First-principles data

ordered W0.5Mo0.5 [Cmmm]
functional: PBEsol
K_0: 304 GPa

GaN (gallium nitride)
functional: PBEsol
K_0: 189 GPa
experiment: bulk modulus = 210 GPa (wurtzite, Brillouin scattering)